First-principles data

r2SCAN meta-GGA predicts that CuPt-ordered InP$_{0.5}$As$_{0.5}$ has a formation energy per atom of -0.38 eV/atom.
GGA-PBEsol predicts that ordered Mg$_{0.25}$Hg$_{0.5}$Zn$_{0.25}$S in Pmm2 has an arithmetic mean of the Voigt and Reuss shear moduli of 19.34 GPa, an isotropic Young's modulus in the Voigt–Reuss–Hill (VRH) scheme of 52.69 GPa and an isotropic Poisson ratio (VRH) of 0.362.
r2SCAN meta-GGA gives C substituting for N in MoN in P63/mmc (1 in 16) a substitution energy of 0.37 eV.
GGA-PBEsol gives the GeSiN$_2$O (001) surface in P2$_1$ (14.4 Å thick layer) a γ$_{surf}$ of 1.59 J/m^2.